Simulation summary

r²SCAN+rVV10 predicts that C₁₇H₁₄O [No. 2] has a nearest neighbours (C–H) of 1.08 Å, a nearest neighbours (C–O) of 1.22 Å and a nearest neighbours (C–C) of 1.36 Å.
r2SCAN predicts that Bi2AuPuO8 [P-1] has a nearest neighbours (Pu–O) of 1.85 Å, a nearest neighbours (Au–O) of 2.00 Å and a nearest neighbours (Bi–O) of 2.17 Å.
r2SCAN predicts that Hf6ZrTi2 [P6/mmm] has a nearest neighbours (Hf–Hf) of 2.84 Å, a nearest neighbours (Ti–Ti) of 2.84 Å and a nearest neighbours (Hf–Zr) of 3.08 Å.
r2SCAN predicts that SrAl₂Ge₂O₈ [No. 15] has a nearest neighbours (Ge–O) of 1.72 Å, a nearest neighbours (Al–O) of 1.73 Å and a nearest neighbours (Sr–O) of 2.44 Å.
r2SCAN predicts that Fr2SrP2O7 [C2/c] has a nearest neighbours (P–O) of 1.52 Å, a nearest neighbours (Sr–O) of 2.50 Å and a nearest neighbours (Fr–O) of 3.12 Å.
r2SCAN predicts that Nd₅O₄(TeO₃)₂Cl₃ [No. 12] has a nearest neighbours (Te–O) of 1.83 Å, a nearest neighbours (Nd–O) of 2.27 Å and a nearest neighbours (Nd–Cl) of 2.99 Å.
r²SCAN+rVV10 predicts that Cs₂AgMnS₄ [No. 70] has a nearest neighbours (Mn–S) of 2.14 Å, a nearest neighbours (Ag–S) of 2.48 Å and a nearest neighbours (Cs–S) of 3.44 Å.
r2SCAN predicts that RhP₃O₉ [No. 2] has a nearest neighbours (P–O) of 1.49 Å and a nearest neighbours (Rh–O) of 2.02 Å.
r2SCAN predicts that LiScOSe [No. 119] has a nearest neighbours (Sc–O) of 2.09 Å and a nearest neighbours (Li–Se) of 2.58 Å.
r²SCAN+rVV10 predicts that C₁₈H₈B₂N₄O₄ [No. 2] has a nearest neighbours (C–H) of 1.08 Å, a nearest neighbours (C–N) of 1.16 Å, a nearest neighbours (C–O) of 1.37 Å, a nearest neighbours (C–C) of 1.38 Å and a nearest neighbours (B–O) of 1.39 Å.
r2SCAN predicts that Mg₂Ir₂Ga₃ [No. 12] has a nearest neighbours (Ir–Ga) of 2.46 Å and a nearest neighbours (Mg–Ir) of 2.74 Å.
r2SCAN predicts that Sm₃CoGaS₇ [No. 173] has a nearest neighbours (Ga–S) of 2.24 Å, a nearest neighbours (Co–S) of 2.45 Å and a nearest neighbours (Sm–S) of 2.80 Å.